Computed values

r2SCAN gives LaLu7Si8O28 [P1] a highest zone-centre vibration of the computed cell of 1064 cm⁻¹ and an energy of mixing from Lu2Si2O7 and La2Si2O7 in the P43212 structure of 11.50 meV/atom.
PET-MAD-S 1.6 (machine-learned potential) gives BaSrB2F10 [Imm2] a highest zone-centre vibration of the computed cell of 1109 cm⁻¹.
PET-OMat-S (machine-learned potential) gives BeHg3Te3S [Pm] a highest zone-centre vibration of the computed cell of 472.8 cm⁻¹ and an energy of mixing from BeHg3Te4 and BeHg3S4 in the Amm2 structure of 19.68 meV/atom.
PET-MAD-S 1.6 (machine-learned potential) gives V2Al3 [Cmcm] a highest zone-centre vibration of the computed cell of 457.3 cm⁻¹.